Calculated properties

Sr2AlO3F (space group #129), at 600 K
functional: r²SCAN
median speed (heat carriers along the best direction): 2.8 km/s
median lifetime (heat carriers along the best direction): 1.5 ps